{"compound": "Ir₂NiAg₂", "space_group": "R-3m", "method": "DFT (PBEsol)", "density of states within about 0.2 eV of the Fermi level [states/eV per atom]": 0.920, "spin polarisation near the Fermi level [%]": -12.86, "shear modulus (Hill average) [GPa]": 92.81, "Young's modulus (Hill average) [GPa]": 243.7, "elastic constant C11 [GPa]": 417.9, "elastic constant C12 [GPa]": 156.6}
{"compound": "Ga₂PSb", "space_group": "R3m", "method": "BEEF-vdW", "density of states within about 0.2 eV of the Fermi level [states/eV per atom]": 0.052}
{"compound": "ScTa3Zr2", "space_group": "P-62m", "method": "r2SCAN-L", "density of states within about 0.2 eV of the Fermi level [states/eV per atom]": 1.310}
{"compound": "MgRh₂AgB", "space_group": "P4/mmm", "method": "AM05", "density of states within about 0.2 eV of the Fermi level [states/eV per atom]": 0.173}
{"compound": "Sc₂NbZn", "space_group": "P4/mmm", "method": "optB86b-vdW", "density of states within about 0.2 eV of the Fermi level [states/eV per atom]": 0.964, "mean Fermi velocity [10⁵ m/s]": 2.745}
{"compound": "ZrAgGa₅", "space_group": "P4/mmm", "method": "DFT-LDA", "density of states within about 0.2 eV of the Fermi level [states/eV per atom]": 0.364}
{"compound": "Ta₃VW₄", "space_group": "Cmmm", "method": "DFT-LDA", "density of states within about 0.2 eV of the Fermi level [states/eV per atom]": 0.793}
{"compound": "HfAu2In", "space_group": "Fm-3m", "method": "WC", "density of states within about 0.2 eV of the Fermi level [states/eV per atom]": 0.313}
{"compound": "Ga₃In₂N₄Sb", "space_group": "Imm2", "method": "r2SCAN meta-GGA", "density of states within about 0.2 eV of the Fermi level [states/eV per atom]": 0.109}
{"compound": "Ti2Al", "space_group": "P63/mmc", "method": "PBEsol+SOC", "density of states within about 0.2 eV of the Fermi level [states/eV per atom]": 1.149}
{"compound": "Y₃Zn₂Al", "space_group": "P4/mmm", "method": "HSE06 hybrid DFT", "density of states within about 0.2 eV of the Fermi level [states/eV per atom]": 0.542, "shear modulus (Hill average) [GPa]": 41.92, "Young's modulus (Hill average) [GPa]": 102.9, "elastic constant C11 [GPa]": 95.61, "elastic constant C12 [GPa]": 43.41, "elastic constant C13 [GPa]": 49.18}
{"compound": "LuCuAl", "space_group": "P6₃/mmc", "method": "HSE06 hybrid DFT", "density of states within about 0.2 eV of the Fermi level [states/eV per atom]": 0.384}
{"compound": "Nb₂Ru₂CN₃", "space_group": "P2/m", "method": "HSE06 hybrid DFT", "density of states within about 0.2 eV of the Fermi level [states/eV per atom]": 0.293}
{"compound": "In₄Bi", "space_group": "P-3m1", "method": "optB86b-vdW", "density of states within about 0.2 eV of the Fermi level [states/eV per atom]": 0.438}
{"compound": "GeSnS₂Te₂", "space_group": "P3m1", "method": "rVV10", "density of states within about 0.2 eV of the Fermi level [states/eV per atom]": 0.526, "shear modulus (Hill average) [GPa]": 8.92, "Young's modulus (Hill average) [GPa]": 24.56, "elastic constant C11 [GPa]": 64.89, "elastic constant C12 [GPa]": 39.34, "elastic constant C13 [GPa]": 21.33}
{"compound": "Ti3Se2S4", "space_group": "C2/m", "system": "at 2 GPa", "method": "rVV10", "density of states within about 0.2 eV of the Fermi level [states/eV per atom]": 0.238}
{"compound": "MoIr4Al3", "space_group": "P4/mmm", "method": "vdW-DF-cx", "density of states within about 0.2 eV of the Fermi level [states/eV per atom]": 0.708}
{"compound": "Ti₄TaCo₃", "space_group": "P4/mmm", "system": "uniaxially strained by +1.6% along [110]", "method": "optB86b-vdW", "density of states within about 0.2 eV of the Fermi level [states/eV per atom]": 1.036, "energy relative to the unstrained cell [meV/atom]": 1.371, "uniaxial stress, positive in tension [GPa]": 2.149}
{"compound": "Au₂SiSb", "space_group": "R-3m", "method": "r2SCAN+SOC", "density of states within about 0.2 eV of the Fermi level [states/eV per atom]": 0.394, "mean Fermi velocity [10⁵ m/s]": 10.34}
{"compound": "Co₂ZrGe₂", "space_group": "I4/mmm", "system": "biaxial ε∥ = +1.6%, (110) plane", "method": "DFT (PBEsol)", "density of states within about 0.2 eV of the Fermi level [states/eV per atom]": 0.629, "energy relative to the unstrained cell [meV/atom]": 7.844, "mean in-plane stress, positive in tension [GPa]": 5.387}
{"compound": "Au₂Ga₂S₃Se", "space_group": "P3m1", "system": "P = 3 GPa", "method": "HSE06+D3(BJ)", "density of states within about 0.2 eV of the Fermi level [states/eV per atom]": 0.240}
{"compound": "CrIr₃", "space_group": "Pm-3m", "system": "uniaxially strained by +2% along [111]", "method": "SCAN", "density of states within about 0.2 eV of the Fermi level [states/eV per atom]": 0.680, "mean Fermi velocity [10⁵ m/s]": 5.790, "spin polarisation near the Fermi level [%]": 38.54, "largest spin moment on one atom [μB]": 2.369}
{"compound": "CaMnRhP2", "space_group": "I-4m2", "system": "+1% uniaxial strain along [100]", "method": "mBEEF", "density of states within about 0.2 eV of the Fermi level [states/eV per atom]": 0.353, "energy relative to the unstrained cell [meV/atom]": 0.904, "uniaxial stress, positive in tension [GPa]": 2.423}
{"compound": "IrAl3", "space_group": "P-3m1", "method": "SG4", "density of states within about 0.2 eV of the Fermi level [states/eV per atom]": 0.413, "Drude plasma energy (mean over directions) [eV]": 6.336, "Drude plasma energy (in the basal plane) [eV]": 6.349, "Drude plasma energy (along c) [eV]": 6.310, "resistivity times mean free path, ρλ (mean over directions) [10⁻¹⁶ Ω m²]": 9.953, "resistivity times mean free path, ρλ (in the basal plane) [10⁻¹⁶ Ω m²]": 10.07}
{"compound": "omega-phase Zr", "method": "DFT-LDA", "density of states within about 0.2 eV of the Fermi level [states/eV per atom]": 1.015, "mean Fermi velocity [10⁵ m/s]": 3.391}
{"compound": "LaAg₂Si₂", "space_group": "I4/mmm", "method": "HSE06 hybrid DFT", "density of states within about 0.2 eV of the Fermi level [states/eV per atom]": 0.199}
{"compound": "La₃Ni₂Au", "space_group": "P4/mmm", "method": "HISS", "density of states within about 0.2 eV of the Fermi level [states/eV per atom]": 0.684, "shear modulus (Hill average) [GPa]": 16.27, "Young's modulus (Hill average) [GPa]": 45.17, "elastic constant C11 [GPa]": 110.1, "elastic constant C12 [GPa]": 41.60, "elastic constant C13 [GPa]": 47.86}
{"compound": "Ni3Zn3Ga", "space_group": "R-3m", "method": "HISS", "remark": "doubtful", "density of states within about 0.2 eV of the Fermi level [states/eV per atom]": 0.243}
{"compound": "Sr₃CuAg₂As₃", "space_group": "R32", "system": "biaxial ε∥ = -2%, (10-10) plane", "method": "HSE12s", "density of states within about 0.2 eV of the Fermi level [states/eV per atom]": 0.051, "energy relative to the unstrained cell [meV/atom]": 7.188, "mean in-plane stress, positive in tension [GPa]": -2.430}
{"compound": "MoSi2-type AlAu₂", "method": "optB88-vdW", "density of states within about 0.2 eV of the Fermi level [states/eV per atom]": 0.239, "mean Fermi velocity [10⁵ m/s]": 11.71}
{"compound": "NbTiMoS₆", "space_group": "P3m1", "method": "DFT-LDA", "density of states within about 0.2 eV of the Fermi level [states/eV per atom]": 0.453}
{"compound": "Ca2Cu2SiGe", "space_group": "P-6m2", "method": "HSE06 hybrid DFT", "remark": "doubtful: it relaxed to a cell whose proportions differ from the given one's by over 8%", "density of states within about 0.2 eV of the Fermi level [states/eV per atom]": 0.612}